Calculated properties

At the r²SCAN+rVV10 level, wurtzite Zn$_{0.67}$Mg$_{0.33}$O doped with Sc (12.5% of cation sites), charge-compensated by cation vacancies (6.25% of cation sites) (stress-free, Zn$_{23}$Mg$_{16}$Sc$_6$O$_{48}$ SQS supercell, one configuration) shows a mean Born effective charge of Zn (perpendicular to c) of 2.01 e, a mean Born effective charge of Zn (along c) of 2.04 e, a mean Born effective charge of Mg (perpendicular to c) of 1.89 e, a mean Born effective charge of Mg (along c) of 2.05 e, a mean Born effective charge of Sc (perpendicular to c) of 3.14 e and a mean Born effective charge of Sc (along c) of 3.42 e.
According to r²SCAN+rVV10, wurtzite ZnO doped with 8.33% Cd on the cation sites ((0001) epitaxial film, -2% biaxial strain, alloy modeled by one Zn$_{44}$Cd$_4$O$_{48}$ SQS) has a mean Born effective charge of Zn (perpendicular to c) of 2.07 e, a mean Born effective charge of Zn (along c) of 2.18 e, a mean Born effective charge of Cd (perpendicular to c) of 2.18 e, a mean Born effective charge of Cd (along c) of 2.28 e, a mean Born effective charge of O (perpendicular to c) of -2.08 e and a mean Born effective charge of O (along c) of -2.19 e.